Computed values

r²SCAN predicts that an fcc Cu bicrystal with substitutional Ta at its Σ5 (310)[001] symmetric tilt boundary (GB doped with 1 Ta per 0.20 nm², tension along z (GB normal) at 0 K, εxx = εyy = 0, 40-site bicrystal, min. width 3.6 Å, inter-GB distance 12 Å, εzz referred to the undoped bicrystal length, σzz > 0 for tension) has a normal stress (at 0% strain) of -1.6 GPa, a normal stress (at 3% strain) of 4.2 GPa, a normal stress (at 6% strain) of 9.5 GPa, a normal stress (at 9% strain) of 13.6 GPa, a normal stress (at 12% strain) of 16.8 GPa and a normal stress (at 15% strain) of 19.2 GPa.
RPBE predicts that the perfect bcc lattice of molybdenum (T = 0 K, pulled ⊥ (332), fixed transverse lattice, no shear, minimal cell (no slip possible), σ > 0 in tension) has a normal stress (at 0% strain) of -0.2 GPa, a normal stress (at 3% strain) of 10.1 GPa, a normal stress (at 6% strain) of 18.0 GPa, a normal stress (at 9% strain) of 23.9 GPa, a normal stress (at 12% strain) of 28.6 GPa and a normal stress (at 15% strain) of 32.2 GPa.